{"formula": "zinc-blende ZnSe", "case": "Sn substitutional on Zn, net spin 1 μB at charge +1 and 0 μB at charge 0", "xc": "DD-r2SCAN", "E(+1/0) - E_VBM [eV]": 1.66, "E_CBM - E(+1/0) [eV]": 1.15}
{"formula": "beta-trisilicon tetranitride", "case": "P substitutional on Si neighboring O at an interstitial site, net spin 1 μB at charge -2 and 0 μB at charge -3, in a metastable form at charge -3", "xc": "HISS", "remark": "one charge is never the lowest (negative U); this method missed its lab check", "E(−2/−3) - E_VBM [eV]": 5.38, "E_CBM - E(−2/−3) [eV]": 1.24}
{"formula": "4H-carborundum", "case": "Al substitutional on Si neighboring F at an interstitial site, on the hexagonal site of Si, net spin 0 μB at charge 0 and 1 μB at charge -1, in a metastable form at charge 0", "xc": "r²SCAN", "remark": "one charge is never the lowest (negative U); this method missed its lab check", "E(0/−1) - E_VBM [eV]": 1.35, "E_CBM - E(0/−1) [eV]": 1.26}
{"formula": "zinc-blende ZnS", "sg": "F-43m", "case": "vanadium substitutional on Zn, in its lowest form at each charge", "xc": "r²SCAN", "remark": "not checked against measurements", "E(+1/0) - E_VBM [eV]": 1.50, "pressure derivative of the (+1/0) level position above the valence-band maximum [meV/GPa]": -5, "d[EC − ε(+1/0)]/dP [meV/GPa]": 63}